First-principles data

* La8Al2Sb2Se3S (space group C2/m): DFT (PBEsol) density of states within about 0.4 eV of the Fermi energy 0.600 states/eV per atom, ΔH_mix relative to La₄AlSbSe₂ (P2/m) and La₄AlSbS₂ (P2/m) 2.096 meV per atom
* BaSrPtZn (space group R3m, rhombohedral), neutral Sr-on-Pt antisite, 28-atom cell: r2SCAN meta-GGA density of states within about 0.4 eV of the Fermi energy 0.778 states/eV per atom
* Au4CuSn3 (space group P-6m2), neutral Cu-on-Sn antisite (site 2 of 2), 32-atom cell: DFT (PBEsol) density of states within about 0.4 eV of the Fermi energy 0.411 states/eV per atom
* V₃Mo₂Pd (space group P4/mmm, tetragonal), neutral Mo-on-vanadium antisite (next to 8 Mo and 6 V), 24-atom cell: r2SCAN meta-GGA density of states within about 0.4 eV of the Fermi energy 0.963 states/eV per atom
* Sr₂In₇Ge (space group P4̄m2, tetragonal): DFT (PBEsol) density of states within about 0.4 eV of the Fermi energy 0.340 states/eV per atom
* Nb₇Pt (space group R3̄m, rhombohedral): DFT (PBEsol) density of states within about 0.4 eV of the Fermi energy 0.804 states/eV per atom
* TiMoGe₂Si₂ (space group F222, orthorhombic): HSE06 hybrid DFT density of states within about 0.4 eV of the Fermi energy 0.242 states/eV per atom
* MgNi₃ (space group P4̄m2, tetragonal), Ni-site Pd (12-fold site), 11.1% Pd: HSE06 hybrid DFT density of states within about 0.4 eV of the Fermi energy 0.571 states/eV per atom
* Nb₄WMo₃ (space group P4/mmm, tetragonal), Mo-site Ta (site 1 of 2), 1 in 12: r2SCAN+rVV10 density of states within about 0.4 eV of the Fermi energy 0.727 states/eV per atom
* PdZrMoSe₆ (space group Cm, monoclinic), neutral Pd self-interstitial, 27-atom cell: r2SCAN+rVV10 density of states within about 0.4 eV of the Fermi energy 0.319 states/eV per atom
* ZrTiCoGe (space group Pmc21): DFT-LDA density of states within about 0.4 eV of the Fermi energy 0.907 states/eV per atom
* Zr2PtPdAl2 (space group P-6m2), Au substituting for Pd, 1 in 6: DFT-LDA density of states within about 0.4 eV of the Fermi energy 0.637 states/eV per atom
* LaTa₂Ru₃ (space group P4/mmm, tetragonal): HSE06 hybrid DFT density of states within about 0.4 eV of the Fermi energy 0.468 states/eV per atom
* SrMg₄La₅ (space group P4/mmm, tetragonal): DFT (PBEsol) density of states within about 0.4 eV of the Fermi energy 1.155 states/eV per atom
* LaScHfPt₂ (space group I4̄m2, tetragonal): r2SCAN+SOC density of states within about 0.4 eV of the Fermi energy 0.824 states/eV per atom
* Hf₂CoNiGe₄ (space group Pm, monoclinic): HSE06 hybrid DFT density of states within about 0.4 eV of the Fermi energy 0.312 states/eV per atom
* SnSi₃C (space group R3m, rhombohedral), neutral Si-site vacancy (site 6 of 6), 40-atom cell: HSE06 hybrid DFT density of states within about 0.4 eV of the Fermi energy 0.111 states/eV per atom
* Fe₃Ir (space group R3̄m, rhombohedral): DFT (PBEsol) density of states within about 0.4 eV of the Fermi energy 0.871 states/eV per atom, spin polarisation of the electronic states near the Fermi level -2.19 %, maximum local spin moment 2.660 μ_B
* Ti₂InN MAX phase, Ti-site Co, 1 in 16: DFT (PBEsol) density of states within about 0.4 eV of the Fermi energy 0.545 states/eV per atom, spin polarisation of the electronic states near the Fermi level -6.26 %, net spin magnetization integrated over the cell 1.987 μ_B, maximum local spin moment 1.342 μ_B
* NbMnRh₆ (space group P4/mmm, tetragonal), neutral Rh-on-Mn antisite, 32-atom cell: r2SCAN+rVV10 density of states within about 0.4 eV of the Fermi energy 0.883 states/eV per atom, spin polarisation of the electronic states near the Fermi level 11.75 %, net spin magnetization integrated over the cell 12.77 μ_B, maximum local spin moment 4.006 μ_B
* TiCu₂Al (space group Fm3̄m, cubic), Cu-site Na, 1 in 16: r2SCAN meta-GGA density of states within about 0.4 eV of the Fermi energy 0.428 states/eV per atom
* Fe₄Co₅Ni₇ (space group P2/m, monoclinic), neutral Fe-site vacancy (site 3 of 4), 32-atom cell: HSE06 hybrid DFT density of states within about 0.4 eV of the Fermi energy 0.234 states/eV per atom, spin polarisation of the electronic states near the Fermi level -14.91 %, net spin magnetization integrated over the cell 51.99 μ_B, maximum local spin moment 3.363 μ_B
* IrInO4 (space group P2/c), neutral Ir vacancy, 24-atom cell: HSE06 hybrid DFT (remark: doubtful: a missing or small moment may come from starting with too little spin, or none) density of states within about 0.4 eV of the Fermi energy 0.405 states/eV per atom
* Y₃Au₂Al₇ (space group R3̄m, rhombohedral): HSE03 density of states within about 0.4 eV of the Fermi energy 0.316 states/eV per atom
* MgCu₆O₈ (space group Fm3̄m, cubic), neutral Mg-on-Cu antisite, 30-atom cell: HISS density of states within about 0.4 eV of the Fermi energy 0.307 states/eV per atom
* Y₄InSe₂S (space group I4/mmm, tetragonal): DFT (PBEsol) density of states within about 0.4 eV of the Fermi energy 0.308 states/eV per atom, isotropic shear modulus μ (Hill approximation) 43.09 GPa, Young's modulus (Voigt–Reuss–Hill average) 109.0 GPa, elastic constant C11 186.3 GPa, elastic constant C12 22.62 GPa, elastic constant C13 19.07 GPa
* laitakarite (Bi₄Se₂S), neutral interstitial B atom, 28-atom cell: rVV10 density of states within about 0.4 eV of the Fermi energy 0.311 states/eV per atom
* MgLa₉Sn₂ (space group P4/mmm, tetragonal): DFT (PBEsol) (remark: doubtful: the average over energy may be far from the value at the Fermi level itself, and can even change the other way) density of states within about 0.4 eV of the Fermi energy 1.236 states/eV per atom
* Re₄Al₁₁ (space group P1̄, triclinic): HSE06 hybrid DFT density of states within about 0.4 eV of the Fermi energy 0.169 states/eV per atom
* Ti5Al11 (space group P4mm), neutral Ti vacancy (site 4 of 5), 32-atom cell: r2SCAN meta-GGA density of states within about 0.4 eV of the Fermi energy 0.421 states/eV per atom
* Ti₃Cr₂Si₃ (space group P6₃/mcm, hexagonal): HSE06 hybrid DFT density of states within about 0.4 eV of the Fermi energy 0.431 states/eV per atom
* SrNiGe₃ (space group I4mm, tetragonal): r2SCAN+rVV10 density of states within about 0.4 eV of the Fermi energy 0.320 states/eV per atom